We ran DD-r²SCAN on P substituting for O in m-hafnium oxide (on the O site with 3 Hf neighbours at a mean 2.08 Å, net spin 0 μB at charge +3 and 1 μB at charge +2, in a metastable form at charge +3) (remark: it has rearranged away from the named sites; one charge is never the lowest (negative U); such values missed their lab check) and found that its classical (Franck-Condon) emission energy for radiative electron capture at charge +3 is 1.56 eV and its vertical defect-to-conduction-band transition energy, initial charge +2 is 5.33 eV.